Simulation summary

At the r²SCAN ΔSCF on r²SCAN+rVV10 geometries level, an O atom (in HO2; bonded to H and O, and to La of the surface; donating an H bond to O) of the adsorbed product of the step OH* + H2O2 → OOH* + H2O on La2O3(0001) (hexagonal, hydroxylated, 10.0 OH/nm²) (coverage 0.83 per nm²) (remark: not checked against measurements; one of several forms of this termination; the surface is metastable, as it has a lower form; the product may have lower forms; a little less sure, as it converged slowly) shows a shift in oxygen 1s binding energy from that of oxygen bonded to hydrogen and oxygen in H2O2 vapor of -4.49 eV and a core-hole screening contribution to the O 1s binding-energy shift relative to O bonded to H and O in gaseous H2O2 of -2.89 eV.
At the LAK ΔSCF on r²SCAN geometries level, an O atom (of a hydroxyl; neighbours In at 2.25 Å (which has 5 O), In at 2.27 Å (5 O), In at 2.51 Å (7 O); H at 0.979 Å; 0.98 Å from the defect) at interstitial H (charge +1; as a hydroxyl; nearest metals Zn at 2.5 Å, In at 2.5 Å, In at 2.8 Å, In at 2.9 Å and Ga at 2.9 Å) in amorphous InGaZnO_x (In/Ga/Zn molar ratio 3/1/2) (remark: a learned potential made the glass; without the cell's charged background, about 0.2 eV higher per unit of positive charge) shows an O 1s chemical shift in binding energy, referenced to the average of all O sites in the defect-free film of 1.63 eV.
At the r²SCAN ΔSCF on r²SCAN+rVV10 geometries level, an O atom (in CO; bonded to C; O-C 1.14 Å) of the adsorbed product of the step Co(C5H5)(CO)* → Co(C5H5)* + CO* (earlier: CoCp(CO)2 dissociates at its bond to CO) on bare Al(111) slab (coverage 0.91 per nm²) (remark: not checked against measurements; the product may have lower forms) shows an EB(O 1s) plus adsorbate-free surface work function, minus EB of O bonded to C in gaseous CoCp(CO)2 of -2.26 eV, an initial-state part of the O 1s shift (relative to O bonded to C in gaseous CoCp(CO)2, after adding the adsorbate-free surface's work function) of 1.00 eV and a final-state (screening) part of the O 1s shift (relative to O bonded to C in gaseous CoCp(CO)2, after adding the adsorbate-free surface's work function) of -3.26 eV.
At the PBEsol ΔSCF on HSE06 geometries level, an O atom (bonded to 3 Al at 1.77 to 1.97 Å; 2.3 Å from the defect's centre; 5.2 Å into the amorphous Al2O3 from the interface) at an O vacancy (charge +2; 6.7 Å into the amorphous Al2O3 from the interface) in a stack of Al2O3/Si(001) (remark: atoms' shifts narrowly missed their lab check; one small model of the interface; includes a wider rearrangement of the stack; atoms move off their sites) shows an O 1s core-level shift relative to the same atom in the defect-free structure of 0.58 eV, a ΔEB^initial(O 1s) vs. the same atom without the defect of 0.58 eV and a final-state term of ΔEB(O 1s) relative to the same atom in the defect-free model of 0.00 eV.
At the r²SCAN ΔSCF on HSE06 geometries level, an O atom (bonded to 1 O at 1.45 Å and 2 Al at 1.93 to 1.99 Å; 2.8 Å from the defect's centre; 2.2 Å into the amorphous Al2O3 from the interface) at interstitial O (charge 0; 1.4 Å into the amorphous Al2O3 from the interface) in a stack of a-Al2O3 on a-InGaZn4O7 (remark: atoms' shifts narrowly missed their lab check; one small model of the interface; includes a wider rearrangement of the stack; atoms move off their sites) shows an O 1s chemical shift from the average binding energy in the bulk-like region of the amorphous Al2O3 in the absence of the defect of 2.09 eV.
At the r²SCAN ΔSCF on HSE06 geometries level, an O atom (bonded to 1 H at 0.97 Å and 3 Hf at 2.27 to 2.39 Å; bonded to the added H; 2.3 Å into the amorphous HfO2 from the interface) at an O vacancy with added 2 H (charge +4; 0.3 Å into the amorphous HfO2 from the interface) in a stack of a-HfO2 on a-SiO2 (remark: atoms' shifts narrowly missed their lab check; one small model of the interface; includes a wider rearrangement of the stack; an unsure alignment; the passivant doesn't stay bonded at the defect) shows an O 1s core-level shift relative to the same atom in the defect-free structure of 2.74 eV.
At the PBEsol ΔSCF on HSE06 geometries level, an O atom (bonded to 3 Hf at 2.04 to 2.26 Å; 4.1 Å from the defect's centre; 4.2 Å into the amorphous HfO2 from the interface) at an O vacancy (charge +2; 0.5 Å into the amorphous HfO2 from the interface) in a stack of a-HfO2 on a-Al2O3 (remark: atoms' shifts narrowly missed their lab check; one small model of the interface; includes a wider rearrangement of the stack; atoms move off their sites) shows an O 1s core-level shift relative to the same atom in the defect-free structure of 1.08 eV, a ΔEB^initial(O 1s) vs. the same atom without the defect of 1.09 eV and a final-state term of ΔEB(O 1s) relative to the same atom in the defect-free model of -0.01 eV.
At the PBEsol ΔSCF on HSE06 geometries level, an O atom (bonded to 3 Hf at 2.10 to 2.20 Å; 2.5 Å from the defect's centre; 2.4 Å into the amorphous HfO2 from the interface) at a Si dangling bond (backed by three Si) with added OH (charge 0; 0.5 Å into the amorphous HfO2 from the interface) in a stack of HfO2 on Si(001) (remark: atoms' shifts narrowly missed their lab check; one small model of the interface) shows an O 1s chemical shift from the average binding energy in the bulk-like region of the amorphous HfO2 in the absence of the defect of 0.22 eV, an initial-state term of the O 1s XPS chemical shift, measured from the mean peak position within the amorphous HfO2 layer of the model without the defect of 0.26 eV and a core-hole screening part of the oxygen 1s XPS peak shift from the mean position inside the defect-free amorphous HfO2 layer of -0.04 eV.
According to r²SCAN ΔSCF on HSE06 geometries, an O atom (bonded to 2 Ga at 1.96 to 1.99 Å, 1 In at 2.07 Å and 1 Zn at 2.15 Å; 4.0 Å from the defect's centre; 2.6 Å into the amorphous InGa3Zn2O8 from the interface) at an O vacancy with 2 N in place of 2 O beside it (charge 0; 0.2 Å into the amorphous InGa3Zn2O8 from the interface) in a stack of a-HfO2 on a-InGa3Zn2O8 (remark: atoms' shifts narrowly missed their lab check; one small model of the interface; includes a wider rearrangement of the stack; atoms move off their sites) has an O 1s core-level shift relative to the same atom in the defect-free structure of 0.76 eV.
At the r²SCAN ΔSCF on HSE06 geometries level, an O atom (bonded to 2 Si at 1.61 to 1.63 Å with an angle of 150°; 2.5 Å from the defect's centre; 0.2 Å into the amorphous SiO2 from the interface) at interstitial H (charge +1; 1.3 Å into the Si from the interface) in a stack of SiO2/Si(110) (remark: atoms' shifts narrowly missed their lab check; one small model of the interface) shows an O 1s core-level shift relative to the same atom in the defect-free structure of 0.98 eV.
According to HSE06 ΔSCF on r²SCAN geometries, Li on Ga's site next to Zr on Ga's site in beta-Ga2O3 (C2/m) (charge -1, on the Ga site with 6 O at 1.94 to 2.07 Å, atom: O with 1 Ga at 1.81 Å, 1 Zr at 1.94 Å and 1 Li at 2.14 Å, 1.9 Å from the defect) (remark: such values missed their lab check) has an O 1s core-level shift relative to the same site in the perfect crystal of -0.74 eV and an O 1s core-level shift with respect to the site-averaged pristine bulk value of -0.97 eV.
According to LAK ΔSCF on r²SCAN geometries, an O atom (of a hydroxyl; neighbours In at 2.25 Å (which has 5 O), In at 2.28 Å (6 O), In at 2.36 Å (7 O); H at 1.013 Å; 1.01 Å from the defect) at interstitial H (charge -1; as a hydroxyl; nearest metals In at 2.5 Å, In at 2.5 Å, In at 2.6 Å, In at 2.8 Å and In at 3.2 Å) in amorphous InGaO_x (In/Ga = 3/1) (remark: a learned potential made the glass; metals trap two of the electrons, and in HSE06 such forms are almost never as stable as charge +1; includes a lasting rearrangement of the glass; without the cell's charged background, about 0.2 eV higher per unit of positive charge) has an O 1s chemical shift in binding energy, referenced to the average of all O sites in the defect-free film of 0.61 eV.